Simulation summary

a mean-field microkinetic model on RPBE//rev-vdW-DF2 (worse than guessing on published processes) run on thermal ALD of MoSi2 on Mo/Si-terminated tetragonal MoSi2(110) from Mo(N(CH3)2)4, then SiH3N(CH3)2, doses: 10 Pa for 2 s then 100 Pa for 10 s, with 5 s purges (remark: this model missed its lab check; growth from the precursor alone may be false; the model has no sink for the precursor's carbon, so any that stays limits growth; saturation is unsure, as dense layers rebuild the surface; no growth of MoSi2; that may be false, as this functional puts deposition too far uphill) finished: net Mo growth per cycle (100 °C) = 0.00 atoms/nm², net Si growth per cycle (100 °C) = 0.00 atoms/nm², net Mo growth per cycle (300 °C) = 0.00 atoms/nm², net Si growth per cycle (300 °C) = 0.00 atoms/nm², net Mo growth per cycle (400 °C) = 0.00 atoms/nm², net Si growth per cycle (400 °C) = 0.00 atoms/nm²
a mean-field microkinetic model on rev-vdW-DF2 (worse than guessing on published processes) run on thermal-mode ALD of Mo5Si3, step 1 MoCl5, step 2 SiH3N(CH3)2, on the Si-terminated Mo5Si3(110) growth surface, doses: 10 Pa for 2 s then 100 Pa for 10 s, with 5 s purges (remark: this model missed its lab check; some by-products' volatility is assumed; saturation is unsure, as dense layers rebuild the surface; no growth of Mo5Si3; that may be false, as this functional puts deposition too far uphill) finished: net Mo growth per cycle (100 °C) = 0.00 atoms/nm², net Si growth per cycle (100 °C) = 0.00 atoms/nm²
a mean-field microkinetic model on r2SCAN+rVV10//rev-vdW-DF2 (worse than guessing on published processes) run on thermal ALD of Mo on Mo(111) from Mo(CH2CHCH2)Cp(CO)2, then N2H4, doses: 10 Pa for 2 s then 100 Pa for 10 s, with 5 s purges (remark: this model missed its lab check; the precursor already loosens a ligand as it lands; the model has no sink for the precursor's carbon, so any that stays limits growth; saturation is unsure, as dense layers rebuild the surface; no growth of Mo, with solid MoC favoured; that may be false, as this functional puts deposition too far uphill; not yet steady) finished: net Mo growth per cycle (100 °C) = 0.00 atoms/nm²
a mean-field microkinetic model on r2SCAN+rVV10//rev-vdW-DF2 (worse than guessing on published processes) run on thermal ALD Mo2N from MoF5 + NH3 + H2 (in that order) on Mo/N-terminated β-Mo2N(001), doses: 10 Pa for 2 s then 100 Pa for 10 s then 100 Pa for 10 s, with 5 s purges (remark: this model missed its lab check; the model lacks some of a nitride's states, so a lack of growth may be false; growth from the precursor alone may be false; saturation is unsure, as dense layers rebuild the surface; no growth of Mo2N; that may be false, as this functional puts deposition too far uphill; the outcome rests on a by-product's vapour pressure, which is very unsure) finished: net Mo growth per cycle (300 °C) = 0.00 atoms/nm², net N growth per cycle (300 °C) = 0.00 atoms/nm²